DFT results

[r2SCAN+rVV10] C13H8Cl4N2 [P-1]: energy above hull = 287 meV/atom, cohesive energy = 5.01 eV/atom, density = 1.63 g/cm³
[r²SCAN] InHf3C [Cmcm]: field gradient Vzz (In) = 16.8 ×10²¹ V/m², field gradient's asymmetry (In) = 0.58, quadrupole coupling size (In) = 313 MHz, highest NQR line (In) = 50.8 MHz, field gradient Vzz (C) = 0.39 ×10²¹ V/m², field gradient's asymmetry (C) = 0.31
[r²SCAN] ZnAgPd6 [P4/mmm]: states at the Fermi level per eV per atom of its element (Pd 4d) = 1.20, states at the Fermi level per eV per atom of its element (Ag 4d) = 0.098, states at the Fermi level per eV per atom of its element (Zn 3d) = 0.007
[r²SCAN] Hf4ScS8 [R-3m]: reflectance (450 nm) = 29 %, reflectance (550 nm) = 15 %, reflectance (633 nm) = 11 %, reflectance (650 nm) = 12 %
[r2SCAN+rVV10] NaCs2Sb [P6_3/mmc]: nearest neighbours (Na–Sb) = 3.33 Å, nearest neighbours (Cs–Sb) = 3.90 Å
[r²SCAN] FeCr3 [Cmmm] (remark: elastically unstable): density = 6.80 g/cm³
[r²SCAN] InNb4Ta3 [P4/mmm] (remark: metallic, and in good metals electrons carry most of the heat): bulk over shear modulus = 3.36, longitudinal sound speed = 4.60 km/s, transverse sound speed = 2.12 km/s, mean sound speed = 2.39 km/s, Debye temperature = 270 K, minimum lattice thermal conductivity = 0.71 W/(m K)
[r2SCAN+rVV10] Sr8P5F [I-4]: electron mass (in the ab plane) = 0.65 m_e, electron mass (along c) = 0.23 m_e
[r²SCAN] FeMn3N4 [I-42m]: reflectance (450 nm) = 50 %, reflectance (550 nm) = 49 %, reflectance (633 nm) = 41 %, reflectance (650 nm) = 40 %
[r2SCAN+rVV10] HgLa5Te4 [I4/m]: mean Bader basin volume (La) = 24.8 Å³, mean Bader basin volume (Hg) = 42.4 Å³, mean Bader basin volume (Te) = 42.4 Å³
[r²SCAN] Zn2CuNi [Pmmn]: interband ε2 (3 eV) = 12, interband ε2 (5 eV) = 7.3
[r²SCAN] InAu2Mg [P2/m]: mean Bader charge (Mg) = 1.64 e, mean Bader charge (Au) = -1.11 e, mean Bader charge (In) = 0.57 e
[r²SCAN] Ga6InCa2 [P-3m1]: absorption of a small sphere in water (400 to 700 nm) = 11 μm²/μm³, absorption of a small sphere in water (700 to 1350 nm) = 3.1 μm²/μm³
[r²SCAN] MgSm2Ge2 [P4/mbm]: quadrupole coupling size (Ge) = 43.3 MHz, highest NQR line (Ge) = 6.65 MHz
[r2SCAN with spin–orbit coupling] ScAuBa2O6 [R-3m]: r2SCAN gap with the coupling = 2.42 eV
[r²SCAN] KNa2 [P63/mmc]: absorption of a small sphere in water (400 to 700 nm) = 147 μm²/μm³, absorption of a small sphere in water (700 to 1350 nm) = 3.5 μm²/μm³